N_O (next to 2 Al and 1 Ru) in RuAlO4 in P21/c (substituted fraction x = 1/24) was studied in MACE-MPA-0 (machine-learned potential), where its substitution energy equals 3.94 eV. Within r2SCAN meta-GGA, Hf substituting for Sb in AuSbS2 in P-1 (1 in 8) (remark: doubtful: it includes the strain energy of another functional's geometry) is found to have a substitution energy of -2.52 eV. Zn substituting for Ga in Y5Ru2Ga in Fmmm (1 in 4) was studied in DFT (PBEsol), where its substitution energy equals 0.64 eV. Within r2SCAN meta-GGA, W_Zr in ZrNi2Si2 in P4/nmm (substituted fraction x = 1/8) is found to have a substitution energy of 3.45 eV. Within r2SCAN meta-GGA, F substituting for O (site 1 of 2) in BaO2 in Cmce (1 in 16) is found to have a substitution energy of -2.17 eV. Fe substituting for Mo in TiMo2TaS8 in P-6m2 (1 in 6) was studied in HSE06 hybrid DFT (remark: doubtful: it includes the strain energy of another functional's geometry), where its substitution energy equals 3.61 eV. Ni_Ti (next to 9 Pd and 5 Ti) in Ti3Pd5 in P4/mmm (substituted fraction x = 1/12) was studied in r2SCAN meta-GGA, where its substitution energy equals 1.00 eV. Within DFT (PBEsol), Ge_Se in PbSe2 in I4/mcm (substituted fraction x = 1/16) is found to have a substitution energy of 1.27 eV. A vanadium-for-yttrium substitution in fergusonite YNbO4 in C2/c (substituted fraction x = 1/8) was studied in r²SCAN+D3(BJ)-ATM, where its substitution energy equals 5.32 eV. Si_Ga in BaZnGa in P-6m2 (substituted fraction x = 1/8) was studied in r2SCAN meta-GGA, where its substitution energy equals -0.27 eV. Within optPBE-vdW, Cu_Hg in HgPo in P3121 (substituted fraction x = 1/12) (remark: doubtful: it includes the strain energy of another functional's geometry) is found to have a substitution energy of 0.46 eV. Within HSE06 hybrid DFT, Ga_B in YMn2B2 in I4/mmm (substituted fraction x = 1/10) (remark: doubtful: the cell isn't fully relaxed) is found to have a substitution energy of -0.26 eV. Within SevenNet-l3i5 (machine-learned potential), Co_Cu in MgNi2Cu3 in C2/m (substituted fraction x = 1/18) is found to have a substitution energy of 0.40 eV. Ge_Al (site 2 of 2) in defect chalcopyrite HgAl2S4 (substituted fraction x = 1/16) was studied in HSE06 hybrid DFT (remark: doubtful: it includes the strain energy of another functional's geometry), where its substitution energy equals 3.46 eV. Within PET-OMat-S (machine-learned potential), As_Te in Cu2CdSnSe2Te2 in Fmm2 (substituted fraction x = 1/8) is found to have a substitution energy of 0.57 eV. Within r²SCAN+rVV10, Si substituting for N (next to 3 Mg, 1 Ti and 2 Zr) in Mg2ZrTiN4 in P2/m (1 in 16) is found to have a substitution energy of 7.50 eV. P substituting for C (next to 1 Cr and 5 Ti) in CrTi3C2N2 in P4mm (1 in 8) was studied in HSE06 hybrid DFT, where its substitution energy equals 1.96 eV. Ta_V in VW2GeSi5 in I4mm (substituted fraction x = 1/4) was studied in optB88-vdW (remark: doubtful: it includes the strain energy of another functional's geometry), where its substitution energy equals 0.11 eV. Within PET-OMat-S (machine-learned potential), As_Ga in B2 CoGa in Pm-3m (substituted fraction x = 1/16) is found to have a substitution energy of 0.88 eV. Within DFT (PBEsol), B_C (site 2 of 2) in HfNb2Ti3C6 in C2/m (substituted fraction x = 1/18) is found to have a substitution energy of 0.65 eV. Within MACE-MPA-0 (machine-learned potential), Al substituting for Co in MgLa2CoC in P4/mmm (1 in 6) is found to have a substitution energy of 0.05 eV. Pt_Fe in Fe2B in I4/mcm (substituted fraction x = 1/16) was studied in HSE06 hybrid DFT (remark: doubtful), where its substitution energy equals -0.16 eV. Mo_Sb in Y6Sb2As3Te in P-1 (substituted fraction x = 1/6) was studied in r2SCAN meta-GGA (remark: doubtful), where its substitution energy equals 6.35 eV. Within HSE06 hybrid DFT, Se substituting for Te in Zr6AlTe2 in P31m (1 in 6) is found to have a substitution energy of -0.38 eV.